Pd3Sn (Pmmn) / DFT-r2SCAN / DOS within ~0.2 eV of EF 0.359 states/eV per atom
Ti4MoIr3 (P4/mmm) / rVV10 / DOS within ~0.2 eV of EF 0.868 states/eV per atom
Hf2Ta3NbN6 (P-6m2) / DFT-r2SCAN / a 3.003 Å / cell length c 16.75 Å / crystallographic density Dx 13.67 g cm⁻³ / ⟨dNN⟩ 2.210 Å
Y3Ru2Ni (P4/mmm) / DFT-PBEsol (remark: doubtful) / DOS within ~0.2 eV of EF 0.428 states/eV per atom
SiSSe (Cc) / HSE06+BSE / refractive index at 589 nm including excitonic effects 2.612
TiSe3 (P2_1/m), +3.6% shear, axes [010] and [100] / TM / DOS within ~0.2 eV of EF 0.112 states/eV per atom
Al3BN2P2 (P-4m2), under biaxial strain of +0.8% in the (001) plane / PET-OMat-S+D3(BJ) (machine-learned potential) (remark: without LO-TO splitting) / top zone-centre optical mode 711 cm⁻¹
BaInGa3 (I-4m2), under biaxial strain of +3% in the (001) plane / DFT-HSE06 (remark: without LO-TO splitting) / top zone-centre optical mode 197 cm⁻¹